When SrYAuSi3 (Fmmm) is calculated with r2SCAN, the states at Fermi level with spin-orbit coupling is 0.37 per eV per atom.

We ran r2SCAN+U on CoMnCr2O6 (R3) and found that its net magnetic moment is 0.60 μB per atom.

We ran r2SCAN+U shifted to the HSE06 gap on NaCaVF6 (P42nm) and found that its onset of direct absorption at 1 per μm is 7.21 eV, its computed onset above band gap is 3.51 eV, its onset of direct absorption at 10 per μm is 7.51 eV, its direct absorption at 589 nm is 0.00 per μm and its efficiency of an ideal solar cell 0.5 μm thick by direct absorption is 0.1 %.

We ran r2SCAN+rVV10 on Fr3InS3 (C2/m) and found that its computed band gap is 2.47 eV.

We ran r2SCAN+rVV10 on C13H14Cl2N2Zn (P21/m) and found that its energy above hull is 150 meV/atom, its cohesive energy is 4.78 eV/atom and its density is 1.68 g/cm³.

We ran r2SCAN on Sr4PdAg3 (Pmm2) (remark: metallic, and in good metals electrons carry most of the heat) and found that its bulk over shear modulus is 2.03, its longitudinal sound speed is 3.20 km/s, its transverse sound speed is 1.75 km/s, its mean sound speed is 1.95 km/s, its Debye temperature is 185 K and its minimum lattice thermal conductivity is 0.38 W/(m K).

We ran r2SCAN on InAlP2 (I-42d) and found that its shear modulus is 42.4 GPa, its Young's modulus is 108 GPa, its Poisson ratio is 0.27, its density is 3.69 g/cm³, its hydrostatic bulk modulus is 79.2 GPa and its universal anisotropy index is 0.57.

When ScZr2Pt9 (P4/mmm) is calculated with r2SCAN, the field gradient Vzz (Sc) is 0.19 ×10²¹ V/m², the field gradient's asymmetry (Sc) is 0.00, the quadrupole coupling size (Sc) is 1.00 MHz and the highest NQR line (Sc) is 0.215 MHz.

We ran r2SCAN on Y2Rh3PdGe4 (P-4m2) and found that its nearest neighbours (Rh–Ge) is 2.39 Å, its nearest neighbours (Pd–Ge) is 2.51 Å and its nearest neighbours (Y–Rh) is 3.17 Å.

When C18H28N4O8 (P-1) is calculated with r2SCAN+rVV10, the elastic constant (C24) is 5.1 GPa, the elastic constant (C25) is -4.4 GPa, the elastic constant (C26) is -2.9 GPa, the elastic constant (C34) is 4.5 GPa, the elastic constant (C35) is 1.7 GPa and the elastic constant (C36) is -3.4 GPa.

We ran r2SCAN on ThIn3 (Pm-3m) and found that its unscreened plasma energy of free electrons is 6.45 eV, its lowest plasmon is 12.40 eV, its plasmonic quality −ε1/ε2 at 633 nm is 0.49, its sunlight absorbed by an opaque piece is 29 %, its daylight through a 10 nm film is 20 % and its mean interband ε2 from 800 to 2500 nm is 37.

Experimentally, ZnO (phase not stated) has a band gap of 3.44 eV (single crystal, 1.2 K, from exciton A series limit, exciton reflection spectra). When graphitic ZnO is calculated with HSE06, the computed band gap is 2.73 eV.

When Y3InTe2 (Immm) is calculated with r2SCAN+rVV10, the elastic constant (C44) is 24.8 GPa, the elastic constant (C55) is 67.5 GPa and the elastic constant (C66) is 20.8 GPa.

We ran r2SCAN on K2Ta3WO12 (R-3m) and found that its plasma frequency is 1.07 eV, its rms Fermi velocity is 1.33 ×10⁵ m/s, its resistivity times mean free path is 62.5 ×10⁻¹⁶ Ω m², its lowest plasma frequency is 0.67 eV, its highest plasma frequency is 1.22 eV and its resistivity times mean free path along best axis is 49.3 ×10⁻¹⁶ Ω m².

When SrV3O8 (C2/m) is calculated with r2SCAN+U, the elastic constant (C46) is -8.2 GPa.

We ran r2SCAN on Mg3CuSn (Pmma) and found that its mean Bader charge (Mg) is 1.44 e, its mean Bader charge (Cu) is -2.54 e and its mean Bader charge (Sn) is -1.77 e.

We ran r2SCAN on Ba3NiZn3 (C2/m) and found that its field gradient Vzz (Ni) is -1.98 ×10²¹ V/m², its field gradient's asymmetry (Ni) is 0.73, its quadrupole coupling size (Ni) is 7.74 MHz and its highest NQR line (Ni) is 4.20 MHz.

We ran r2SCAN on Na2Li5Sn4 (R-3m) and found that its mean interband ε2 from 800 to 2500 nm is 14.

When Hf4PdC3 (R-3m) is calculated with r2SCAN, the volume is 14.1 Å³ per atom.

We ran r2SCAN on BaRu2B2 (I4/mmm) and found that its mean Bader charge (Ba) is 1.32 e, its mean Bader charge (Ru) is -0.33 e and its mean Bader charge (B) is -0.33 e.

When YZn2Sn (P4/mmm) is calculated with r2SCAN, the unscreened plasma energy of free electrons is 5.68 eV, the lowest plasmon is 13.79 eV, the plasmonic quality −ε1/ε2 at 633 nm is 0.24, the sunlight absorbed by an opaque piece is 34 %, the daylight through a 10 nm film is 14 % and the width of hyperbolic range is 0.00 eV.

When Li5TaO5 (C2/c) is calculated with r2SCAN, the mean Bader charge (Li) is 0.89 e, the mean Bader charge (Ta) is 2.85 e and the mean Bader charge (O) is -1.46 e.

We ran r2SCAN on BaPdAuSn2 (P4/nmm) and found that its unscreened plasma energy of free electrons is 4.82 eV, its least unscreened plasma energy over polarisations is 3.40 eV, its lowest plasmon is 10.84 eV, its plasmonic quality −ε1/ε2 at 633 nm is 0.68, its sunlight absorbed by an opaque piece is 36 % and its daylight through a 10 nm film is 38 %.

When MnCu4Au (F-43m) is calculated with r2SCAN, the field gradient Vzz (Cu) is -4.32 ×10²¹ V/m², the field gradient's asymmetry (Cu) is 0.01, the quadrupole coupling size (Cu) is 23.0 MHz and the highest NQR line (Cu) is 11.5 MHz.

We ran HSE06 on Ca2NbN3 (Cmc21) and found that its computed least direct gap is 3.91 eV and its computed band gap with spin-orbit coupling is 3.84 eV.

When C9H12Br2CuN4O3 (P-1) is calculated with r2SCAN+rVV10, the mean Bader charge (Cu) is 1.10 e, the mean Bader charge (C) is 0.54 e, the mean Bader charge (O) is -1.18 e, the mean Bader charge (N) is -1.10 e, the mean Bader charge (H) is 0.27 e and the mean Bader charge (Br) is -0.65 e.

We ran r2SCAN+rVV10 on La9Sb16Br3 (P63/m) and found that its electrons per atom (filled shells, La 5d) is 2.1, its electrons per atom (filled shells, La 4f) is 0.2, its band centre from the valence band top (filled shells, La 4f) is -1.52 eV, its electrons per atom (filled shells, Sb 5s) is 1.6, its band centre from the valence band top (filled shells, Sb 5s) is -8.87 eV and its electrons per atom (filled shells, Sb 5p) is 3.4.

When NiCu3 (R-3m) is calculated with r2SCAN, the permittivity at 633 nm (ε1) is -12 and the permittivity at 633 nm (ε2) is 16.

When Li2Pb2US6 (C2/m) is calculated with r2SCAN + SOC, the valence spin splitting is 0.00 meV, the valence spin splitting coefficient α is 0.00 eV Å, the conduction spin splitting is 0.00 meV and the conduction spin splitting coefficient α is 0.00 eV Å.

We ran r2SCAN on YFe4Si6 (I-42m) and found that its largest spin moment within a sphere is 0.68 μB and its best other order less best altermagnet is -32 meV per magnetic atom.

When Mg3VIr4 (P4/mmm) is calculated with r2SCAN, the formation energy is -0.50 eV per atom.

We ran r2SCAN on LaNiAuAl2 (P4/nmm) and found that its absorption of a small sphere in water (400 to 700 nm) is 22 μm²/μm³ and its absorption of a small sphere in water (700 to 1350 nm) is 6.5 μm²/μm³.